Computed values

crystal & theory & remark & result \\
\hline
the reaction SiClI2* → SiI2* + Cl* on Ni-terminated δ-Ni2Si(100) (axes b < a < c) & harmonic transition-state theory on RPBE//rev-vdW-DF2 & a bond is so stretched that an adsorbate may be little more than its pieces; the barrier may be far too high, as the path may not begin at the reactant's lowest pose & 200 °C forward rate constant, log10(k/s⁻¹) 7.3; 300 °C forward rate constant, log10(k/s⁻¹) 8.2; 400 °C forward rate constant, log10(k/s⁻¹) 8.9; log10(k$_{rev}$/s⁻¹) at 300 °C, per site at unit coverages 8.2 \\
H-transfer step from adsorbed CH$_3$CHI to the Ru(0001) surface, CH$_3$CHI* → CH$_2$CHI* + H* & harmonic transition-state theory on rev-vdW-DF2 & this method missed its lab check on barriers; a reactant or product has no intact minimum; further bonds break past the saddle & 200 °C forward rate constant, log10(k/s⁻¹) 13.0; 300 °C forward rate constant, log10(k/s⁻¹) 13.1; 400 °C forward rate constant, log10(k/s⁻¹) 13.1 \\